Crystal; Symmetry; Functional; Remark; Result
rhombohedral Al6PAs5; R3; r2SCAN; -; volume 22.5 Å³/atom
Pb3SnZnTe5; R3m; AK13; doubtful: the gap is so narrow that the bands may be crossed or inverted; theoretical smallest direct gap 1.020 eV